Ba₂TaSbO₆ (space group R3) by DFT-HSE06 => calculated energy band gap 3.45 eV